DFT results

compound, space group, theory, result
LaRuIrGa2, I-4m2, r²SCAN, R at λ = 450 nm 44 %; R at λ = 550 nm 53 %; R at λ = 633 nm 54 %; R at λ = 650 nm 54 %
YbCmSe3, Cmcm, r²SCAN+rVV10, average volume of ytterbium atoms by Bader partitioning 15.0 Å³; average Bader volume of Cm 20.2 Å³; average volume of selenium atoms by Bader partitioning 31.0 Å³
Na4MgU3N8, R-3m, r²SCAN shifted to the HSE06 gap + SOC, computed absorption onset energy minus bandgap 0.44 eV; direct-transition absorption onset at α = 10 × 10⁴ cm⁻¹ 2.93 eV; coefficient of direct absorption for 589 nm light 0.00 per μm; ideal solar cell efficiency for a 0.5 μm thick absorber with direct absorption only 8.6 %
ordered Ni2Ga0.5Al0.5, C2/m, r²SCAN, occupation n_3d per Ni atom 8.9; centre of gravity of the occupied Ni 3d states with respect to the Fermi energy -1.84 eV; occupation n_4s per Ga atom 1.1; centre of gravity of the occupied Ga 4s states with respect to the Fermi energy -7.74 eV; occupation n_4p per Ga atom 2.5; centre of gravity of the occupied Ga 4p states with respect to the Fermi energy -4.47 eV
C14H15O22S4Sc3, P-1, r²SCAN+rVV10, occupation n_3d per Sc atom 1.1; band center ε_3d − E_VBM of occupied Sc states -3.35 eV; occupation n_1s per H atom 0.5; band center ε_1s − E_VBM of occupied H states -5.70 eV; occupation n_2p per C atom 2.7; band center ε_2p − E_VBM of occupied C states -4.44 eV
Na3PO2S2, Pbca, r²SCAN + SOC, spin-splitting energy ΔE (VB) 0.00 meV; spin-splitting parameter α of the valence band 0.00 eV Å; spin-orbit-induced spin splitting in the conduction band 0.00 meV; conduction-band spin-splitting coefficient α 0.00 eV Å
Sr4Ti4O11, Pmm2, r²SCAN+U, ω_p 1.90 eV; RMS Fermi velocity 2.86 ×10⁵ m/s; resistivity–mean free path product (ρλ) 40.5 ×10⁻¹⁶ Ω m²; minimum plasma frequency 1.70 eV; maximum plasma frequency 2.01 eV; figure of merit ρλ along the optimal transport axis 38.5 ×10⁻¹⁶ Ω m²
BaPtTe, P63/mmc, HSE, bandgap calculated with spin–orbit coupling (SOC) 0.00 eV
AcMnO2S, Cmcm, r²SCAN + SOC, magnetic anisotropy constant K 1.04 MJ/m³; E_MCA 0.60 meV per magnetic atom
HoS, Fm-3m, r²SCAN, DOS at E_F 0.42 per eV per atom
Cs2TiSe3, C2/m, r²SCAN + SOC, spin-splitting energy ΔE (VB) 0.00 meV; spin-splitting parameter α of the valence band 0.00 eV Å; spin-orbit-induced spin splitting in the conduction band 0.00 meV; conduction-band spin-splitting coefficient α 0.00 eV Å
Y3AuIn3Ge2, P-62m, r²SCAN, R at λ = 450 nm 56 %; R at λ = 550 nm 54 %; R at λ = 633 nm 51 %; R at λ = 650 nm 51 %